## TaSbO₅ (space group No. 38)
PBE results
remark: doubtful: it includes the strain energy of another functional's geometry
ΔE_f: -1.9 eV per atom